Simulation summary

Formula; Space group; Case; Theory; Remark; Result
orthorhombic BaVN₂; Cmce, No. 64; (021) facet, Ba termination above N, from the bulk band edges; r2SCAN; -; electron affinity 1.92 eV
orthorhombic Cu₂ZnSiTe₂Se₂; Fmm2, No. 42; (100) facet, half a layer of Cu termination above Se, from the bulk band edges; r2SCAN; -; electron affinity 4.61 eV
monoclinic Rb₂NaAl₆F₂₁; C2, No. 5; substitutional barium impurity at the rubidium site, under the most favorable growth conditions for the defect; r2SCAN with HSE06 band edges; "further charges may be stable; By its imaginary polar vibration the perfect crystal would distort at 0 K, and these numbers are for the undistorted form"; "formation energy with Fermi level at valence band top (charge +1) -6.37 eV; formation energy with Fermi level at valence band top (charge 0) 1.93 eV"
monoclinic RhSeI; P2₁/m, No. 11; -; r2SCAN+rVV10; -; volume 25.7 Å³ per atom
cassiterite (tin dioxide); -; defect pair of an interstitial hydrogen atom and a substitutional fluorine impurity at the oxygen site; r2SCAN; -; binding energy (positive if they attract) (F_O(+1) + H_i(+1) → F_O–H_i(+2)) -0.33 eV
alpha-zinc pyrovanadate; -; substitutional fluorine impurity at the oxygen site, Wyckoff position 8f (0.22, 0.42, 0.11); r2SCAN with HSE06 band edges; -; "zero phonon line (hole capture at charge 0) 2.66 eV; relaxation energy (hole capture at charge 0) 0.75 eV; mean phonon energy (hole capture at charge 0) 87 meV; lower bound on the Huang Rhys factor (hole capture at charge 0) 8.6; classical barrier to nonradiative capture (hole capture at charge 0) 1.21 eV; emission peak if radiative (hole capture at charge 0) 1.91 eV"
BaTl2; P63/mmc; (10-12) surface, ending in Tl over Tl and 2 Ba; r2SCAN; -; outer atoms move out from slab middle (Tl) -0.70 Å
orthorhombic SrMg₂Au; Cmcm, No. 63; (100) facet, SrMg₂Au termination above SrMg₂Au; r2SCAN; -; "outer atoms move out from slab middle (Sr) -0.02 Å; outer atoms move out from slab middle (Au) -0.24 Å; outer atoms move out from slab middle (Mg) -0.07 Å"
orthorhombic Mg₃VO₄; Cmmm, No. 65; (241) facet, Mg₃VO₄ termination above Mg₃VO₄; r2SCAN+U; -; surface energy 2.39 J/m²
GaAs (gallium arsenide); -; defect pair of the gallium vacancy and a substitutional carbon impurity at the arsenic site; r2SCAN; C_As–v_Ga can rearrange into a lower defect; "transition level above valence band (-1/-2) 0.28 eV; transition level above valence band (-2/-3) 0.50 eV"
Zr₀.₂₄₂Sn₀.₇₅₈Se₂; P3̄m1, No. 164; randomly mixed alloy; r2SCAN+rVV10; -; formation energy -0.68 eV per atom
alpha-Ga2O3; R-3c; Si on Ga's site, in the growth that favours it most; r2SCAN with HSE06 band edges; further charges may be stable; formation energy with Fermi level in mid gap -0.31 eV